Computed values

We ran PBEsol on HSE06 geometries on an interstitial yttrium atom (Y_i) in Si (silicon) (charge +1, spin 1, about C3v symmetry, nucleus: Si with 4 Si at 2.31 to 2.35 Å, 4.87 Å from the atom with the most spin, mean of 3 alike) (remark: the ground state is unsure; the isotropic part lacks core polarization) and found that its ²⁹Si Fermi contact term is -7.28 MHz and its anisotropic part b of the silicon-29 hyperfine interaction (where A∥ = a + 2b) is 0.04 MHz.